{"formula": "O-deficient site (V_O) with 2 F added, close to the monoclinic HfO2(001)/a-SiO2 interface", "case": "0.6 Å into the a-SiO2 from interface 1", "xc": "TASK", "remark": "one site in one model; shallow levels aren't counted", "stable charge state (EF at VBM of monoclinic HfO2) [e]": 2, "stable charge with the Fermi level at the CBM of monoclinic HfO2 [e]": -2}